GGA-PBEsol run on Sc2PtZn (Fm-3m), (110) surface, 6.9 Å film finished: mean distance to the nearest neighbour = 2.755 Å, distance between the film's outermost nuclei = 4.837 Å, shortest distance between two atoms = 2.612 Å
GGA-PBEsol run on C1 N1 Ti4(100) surface (I-4m2), 4.2 Å thick film finished: mean distance to the nearest neighbour = 2.057 Å, distance between the film's outermost nuclei = 2.394 Å, shortest distance between two atoms = 2.030 Å